## NbSi2 (space group P6222), interstitial H, most stable site, H next to 2 Si and 2 Nb, H taken from H2 gas
r2SCAN+rVV10 on rescaled r2SCAN geometries results
remark: not checked against measurements
solution energy (without zero-point energy): 0.75 eV
solution energy (with zero-point energy from r2SCAN): 0.81 eV

## hexagonal BN, O-H pair (O_N–H_i), at the measured lattice, charge +1, Cs symmetry, atom: the defect's H, with 1 B as neighbours
r²SCAN results
on-site force constant (stiffest axis, with all other atoms held): 9.52 eV/Å²
on-site force constant (middle axis, with all other atoms held): 3.09 eV/Å²
on-site force constant (softest axis, with all other atoms held): 2.33 eV/Å²
harmonic zero-point energy with H less that with D: 59 meV

## NiCp(NO) adsorbed on Ni/Si-terminated NiSi(111) precovered with 1.9 (Cp) per nm², supercell area of 1.54 nm²
r2SCAN+rVV10//rev-vdW-DF2 results
remark: the same calculation in rev-vdW-DF2 missed its lab check on clean surfaces; the clean surface's cell may differ in width
change in adsorption energy from the clean surface (positive if weaker): 0.27 eV

## beta-Si3N4 (space group P6_3/m, No. 176), Na in an interstitial position, +1 charge state, 1 × 10²⁰ defects per cm³, excluding scattering by free carriers, isotropic average
HSE06 (partly with r2SCAN force constants) + T-matrix and Boltzmann transport results
remark: the same calculation in r2SCAN missed its lab check on dopants that give free carriers; the defect's scattering is probably a little low; this method makes the pure crystal's conductivity far too high; rough, as an atom is too loosely held to be harmonic
added thermal resistivity at 300 K: 1.8 m K/kW

## a-GaZnO (Ga:Zn = 1:1), O atom (bonded to 2 Ga and 1 Zn; 3.09 Å from the defect) at interstitial H (charge -1; as H on metal; nearest metals Zn at 1.6 Å, Zn at 1.8 Å, Ga at 3.1 Å, Ga at 3.1 Å and Zn at 3.3 Å)
r²SCAN results
remark: such values missed their lab check; a learned potential made the glass; usually not the lowest form at this charge
quadrupole coupling C_Q of ¹⁷O: 5.30 MHz
field-gradient asymmetry η: 0.45

## a-InGaZnO4 obtained at a quenching rate of 3 K ps⁻¹, O atom (bonded to 2 In, 1 Ga and 1 Zn; to 2 In and 1 Ga without the defect; 2.90 Å from the defect) at an O vacancy (charge 0; the missing O was bonded to 2 In and 2 Zn; nearest metals In at 1.9 Å, In at 1.9 Å, Zn at 2.2 Å, Zn at 2.3 Å and Ga at 3.4 Å)
r²SCAN results
remark: such values missed their lab check; a learned potential made the glass; the sign means little, as η is near 1
quadrupole coupling C_Q of ¹⁷O: -2.71 MHz
field-gradient asymmetry η: 0.96

## hydroxylated rutile SnO2(110), with 4.7 terminal OH and 4.7 bridging OH per nm², ordered monolayer of the aminosilane C16H37NSi (O-H* + R-SiMe2(NMe2) → O-SiMe2R* + HNMe2, R = dodecyl), 2.33 molecules per nm², 1 per cell
rev-vdW-DF2 results
remark: this kind of calculation missed its lab check; sensitive to the slab's thickness
monolayer thickness (from the uncoated surface's top atom to the molecules', not counting H): 9.2 Å

## alpha-Al2O3 (space group R-3c), Hf on Al's site next to interstitial H, charge -1, spin 1/2, about C1 symmetry, nucleus: H with 1 Al at 1.69 Å and 1 Hf at 1.76 Å, part of the defect, 1.76 Å from the atom with the most spin
DD-PBE0 on HSE06 geometries results
isotropic ¹H hyperfine coupling a: -21.4 MHz
axial ¹H hyperfine coupling b (A∥ = a + 2b): 7.00 MHz
net spin on the atom (in its Voronoi cell): 0.067 electrons

## interstitial O atom in the vicinity of the a-HfO2/a-InGa3Zn2O8 interface, 0.7 Å inside a-HfO2 from interface 1, coordinated by 2 O (q = +2) or by 2 Hf and 2 Zn (q = -2)
HSE06 results
remark: one site in one model; shallow levels aren't counted; includes a wider rearrangement of the stack
stable charge with the Fermi level at the VBM of amorphous InGa3Zn2O8: 2 e
stable charge with the Fermi level at the CBM of amorphous InGa3Zn2O8: -2 e

## α-cristobalite SiO2(101) surface with a single-silanol density of 4.9 nm⁻², reaction O-Ga(NMe2)2* + H → O-Ga(NMe2)(NMeCH2)* + H2 (hydrogen abstraction by a radical; following O-H* + Ga(NMe2)3 → O-Ga(NMe2)2* + HNMe2; the grafted Ga is bonded to one O and one OH of the surface), 1.63 nm² supercell
RPBE//r2SCAN+rVV10 results
remark: not checked against measurements
activation barrier (from the adsorbed state): -0.03 eV
transition-state energy (relative to the separated reactants): 0.02 eV
reverse barrier (from the adsorbed products): 0.64 eV

## silicon dangling bond backed by one germanium, one oxygen and one silicon atom near the interface of HfO2/SiO2 on Si0.5Ge0.5(001) strained to the silicon lattice, 0.7 Å into the Si0.5Ge0.5 from interface 1, the upper (001) face of Si0.5Ge0.5 against SiO2, total charge 0, reaction: Si-H → H in one of that atom's back bonds
r2SCAN + transition-state theory with a kT/h prefactor results
remark: one path at one site in one model; the same calculation in HSE06 missed its lab check
log10 of the zero-point-corrected forward rate per second (at 125 °C): -13.3
log10 of the zero-point-corrected forward rate per second (at 400 °C): -2.3

## wurtzite GaN (space group P6_3mc, No. 186), As-vacancy pair (As_N–V_N), net magnetization 0 μB (q = +3), 1 μB (q = +2), metastable geometry for q = +2
r2SCAN + one-dimensional multiphonon theory with HSE06 coupling results
remark: one charge is never the lowest (negative U); one charge would lose its carrier to a band; the repulsion is overstated; such values missed their lab check badly, and real capture can be far faster
direct multiphonon capture cross-section at 300 K (hole capture at charge +2): 1.6e-23 cm²

## a-InZnO (In:Zn = 1:1), O atom (bonded to 3 In and 1 Zn; 3.22 Å from the defect) at an O vacancy with one H 2.3 Å away (charge -1; as H on metal; the missing O was bonded to 1 In and 3 Zn; the metals nearest to the vacant site are In at 1.5 Å, Zn at 1.7 Å, Zn at 1.9 Å, Zn at 2.4 Å and Zn at 3.4 Å)
r²SCAN results
remark: not checked against measurements; a learned potential made the glass; it may ionize in a larger cell; metals trap two of the electrons, and in HSE06 such forms are almost never as stable as charge +1; without the cell's charged background, about 0.2 eV higher per unit of positive charge; with the core hole its sign may differ
initial-state O 1s binding-energy shift (relative to its element's mean in the defect-free film): -0.18 eV
initial-state O 1s binding-energy shift (relative to the same atom without the defect): -0.12 eV

## CH3CH2OH* → CH3CHOH* + H* on Ru(0001) precovered with 9.8 CO/nm², supercell area of 1.02 nm²
r2SCAN+rVV10//rev-vdW-DF2 results
remark: the same calculation in rev-vdW-DF2 missed its lab check on clean surfaces' barriers; the barrier may be too high, as the path starts above the reactants' lowest state; any barrier to entering the layer is left out
energy of the transition state relative to the gas-phase reactant: 0.06 eV

## F2 on the unpassivated (111) face of bixbyite-phase In2O3, molecular adsorption, coverage 0.56 nm⁻²
rev-vdW-DF2//r2SCAN+rVV10 results
remark: not checked against measurements; at best metastable, as a reacted form is lower in r2SCAN+rVV10
adsorption energy (negative if bound): -0.38 eV

## Al0.25Ga0.75As grown pseudomorphically on GaAs(001), As atom (bonded to 1 H at 1.53 Å, 1 Al at 2.47 Å and 2 Ga at 2.47 Å; bonded to the added H; 4.7 Å into the Al0.25Ga0.75As from the interface) at interstitial H (charge +1; 5.6 Å into the Al0.25Ga0.75As from the interface) in a stack
HSE06 results
remark: one small model of the interface; the alloy is an ordered stand-in
intrinsic-atomic-orbital (IAO) charge of As (ground state): 0.05 e

## wurtzite ZnO (space group P6_3mc, No. 186), substitutional Ni impurity at the Zn site, charge 0, spin 1, about Cs symmetry, nucleus: O with 3 Zn at 1.96 to 1.97 Å and 1 Ni at 1.99 Å, 1.99 Å from the atom with the most spin
HSE06 results
remark: rough, as it's sensitive to the k-mesh
isotropic ¹⁷O hyperfine coupling a: -1.10 MHz
axial ¹⁷O hyperfine coupling b (A∥ = a + 2b): 1.13 MHz

## monoclinic ZrO2 (space group P2_1/c, No. 14), Hf-O pair (Hf_Zr–O_i), charge -1, spin 1/2, about C1 symmetry, nucleus: Zr with 8 O at 2.07 to 2.36 Å, 2.21 Å from the atom with the most spin
DD-PBE0 on HSE06 geometries results
remark: this charge is never the stable one; the isotropic part is numerically unsure by about 3 MHz; the isotropic part lacks core polarization
isotropic ⁹¹Zr hyperfine coupling a: 11.8 MHz

## beta-Ga2O3, In-O pair (In_Ga–O_i), charge -1, spin 1/2, on the Ga site with 6 O at a mean 2.00 Å, about C1 symmetry, nucleus: Ga with 6 O at 1.85 to 2.10 Å, 3.36 Å from the atom with the most spin
HSE06 results
remark: this charge is never the stable one; the isotropic part lacks core polarization
principal ⁶⁹Ga hyperfine value (smallest in size): -25.8 MHz
principal ⁶⁹Ga hyperfine value (middle in size): -27.1 MHz
principal ⁶⁹Ga hyperfine value (largest in size): -27.5 MHz

## monoclinic HfO2 (space group P2_1/c, No. 14), N-Sn pair (N_O–Sn_Hf), S = 1/2 center of charge 0 and roughly C1 symmetry, on the O site coordinated by 3 Hf at 2.08 Å on average
DD-PBE0 on HSE06 geometries results
remark: this charge is never the stable one
net spin on all the Hf atoms: -0.01 electrons
net spin on all the N atoms: 0.88 electrons
net spin on all the O atoms: 0.13 electrons
net spin on all the Sn atoms: 0.00 electrons

## the reaction MoF5* → MoF4* + F* on Si-terminated Mo3Si(110) precovered with 14.8 H per nm², 1.35 nm² cell
optB88-vdW//rev-vdW-DF2 results
remark: the same calculation in rev-vdW-DF2 missed its lab check on clean surfaces' barriers; the layer rearranges into a higher form than its reference, and a lower one may exist; it may split as it lands; further bonds break past the saddle
activation barrier from the adsorbed reactant: 0.46 eV

## beta-SiC, B-N pair (B_C–N_C), 3C polytype, charge +1, spin 1/2, about Cs symmetry, nucleus: C with 4 Si at 1.87 to 1.89 Å, 3.1 Å from the atom with the most spin, mean of 2 alike
HSE06 results
isotropic ¹³C hyperfine coupling a: 2.45 MHz
axial ¹³C hyperfine coupling b (A∥ = a + 2b): 2.41 MHz
net spin on the atom (in its Voronoi cell): 0.021 electrons
net s spin on the atom (in its PAW sphere): 0.001 electrons
net p spin on the atom (in its PAW sphere): 0.013 electrons

## amorphous In-Ga-Zn-O (In:Ga:Zn = 2:1:3), O atom (of a hydroxyl; neighbours In at 2.15 Å (which has 6 O), In at 2.17 Å (5 O), In at 2.40 Å (6 O); H at 0.994 Å; 0.99 Å from the defect) at interstitial H (charge +1; as a hydroxyl; nearest metals In at 2.6 Å, Ga at 2.6 Å, In at 2.7 Å, In at 3.1 Å and In at 3.2 Å)
r2SCAN ΔSCF results
remark: a learned potential made the glass; includes a lasting rearrangement of the glass; without the cell's charged background, about 0.2 eV higher per unit of positive charge
core-level O 1s binding-energy shift (relative to its element's mean in the defect-free film): 1.24 eV

## As-for-Si substitution at the CSL interface of tetragonal MoSi2(110) and WC-type TaN(0001) (Ta-terminated), substitutional at the Si site under greatest compression, 0.71 nm² per solute, 4:9 supercell matching, rotation 0.1°, in-plane strain in TaN of 2.8% and 2.5%
r²SCAN results
remark: not checked against measurements; an idealized interface, with no sites tried inside the TaN
segregation energy from a substitutional site in bulk MoSi2 (negative if bound): 0.15 eV

## Si–O bond cleavage in Si(OSiH3)(OH)2-OSiH3 (a cluster model of SiO2) by HF2⁻ in aqueous solution, etchant 1 mol dm⁻³, 1 additional explicit solvent water, associative mechanism
PBE0-D3(BJ)/SMD//B3LYP-D4 results
remark: this method missed its lab check; with so few waters the separated reactants lie too high, so the etchant seems too reactive
Gibbs energy of the reactant complex relative to the separated reactants (25 °C): 5.0 kJ/mol
Gibbs energy of the first transition state relative to the separated reactants (Si-F forms, 25 °C): 47.8 kJ/mol
Gibbs energy of the intermediate relative to the separated reactants (adduct, 25 °C): 33.5 kJ/mol
Gibbs energy of the second transition state relative to the separated reactants (Si-O breaks and H transfer, 25 °C): 42.0 kJ/mol
Gibbs energy of the product complex relative to the separated reactants (25 °C): 11.7 kJ/mol

## amorphous In-Ga-Zn-O (In:Ga:Zn = 1:4:1), Ga atom (bonded to 4 O; 3.39 Å from the defect) at an O vacancy holding one H (charge -1; as H on metal; the missing O was bonded to 1 In and 2 Ga; nearest metals Ga at 1.8 Å, Ga at 2.0 Å, In at 2.5 Å, Zn at 3.3 Å and Ga at 3.4 Å)
LAK on r2SCAN geometries results
remark: such values missed their lab check; a learned potential made the glass; it may ionize in a larger cell; metals trap two of the electrons, and in HSE06 such forms are almost never as stable as charge +1
quadrupole coupling C_Q of ⁷¹Ga: 27.4 MHz

## homogeneous gas reaction in which CoH(PF3)3 oxidatively adds SiH2Cl2 to afford CoH(SiH2Cl)Cl(PF3)3
ωB97M-V//ωB97X-D3(BJ) results
remark: this method missed its lab check on transition metals' reaction enthalpies; an atom bridges the metal and another atom in the product
reaction enthalpy at 298 K: -51.9 kJ/mol
Gibbs energy of reaction at 100 °C and 1 bar: 19.4 kJ/mol
Gibbs energy of reaction at 200 °C and 1 bar: 38.9 kJ/mol
Gibbs energy of reaction at 300 °C and 1 bar: 58.3 kJ/mol
Gibbs energy of reaction at 400 °C and 1 bar: 77.6 kJ/mol

## product complex of the gas-phase protolysis Cu(iPr-amd) + H2O2 → Cu(OOH) + HiPr-amd, singlet; HiPr-amd: N,N'-diisopropylacetamidine, iPr-amd: N,N'-diisopropylacetamidinate
ωB97X-D3(BJ) results
H-N distance (bond that the reaction forms): 1.01 Å
H-N Mayer bond order (bond that the reaction forms): 0.98

## ZrSiO4 (space group I4_1/amd, No. 141), substitutional B impurity at the Si site
r2SCAN with HSE06 band edges + a polaron self-interaction correction results
remark: a charge may not be stable; such peaks were too low in GaN; this method missed its lab check on levels
emission peak if radiative (electron capture at charge 0): 3.77 eV

## initially bare Si0.5Ge0.5(100), with buckled dimers (p(2×2)), after adsorbing 1.6 H per nm², reaction H(g) → H(surface), 1.23 nm² cell
RPBE//r2SCAN+rVV10 results
remark: r2SCAN+rVV10 missed its lab check on metals; one random arrangement of the alloy
mean reaction energy (from zero up to this coverage): -2.83 eV

## Nb4N3 (space group I4/mmm, No. 139), substitutional Ti impurity at the Nb site, most favorable crystallographically distinct site, rich conditions limited only by the pure elements or spontaneous vacancies, no other intermetallics or compounds included
optB86b-vdW on r2SCAN geometries results
remark: not checked against measurements
solution energy (Nb-rich, Ti from bulk Ti): -1.18 eV
solution energy (N-rich, Ti from bulk Ti): -3.19 eV

## Ni at the Σ7 (321)/[-111] symmetric tilt GB in bcc Mo, Mo substitutional site, 1.8 Å off the boundary plane, 1 solute/0.93 nm²
r²SCAN results
remark: this method missed its lab check
segregation energy from a substitutional site in bulk Mo (negative if bound): -1.08 eV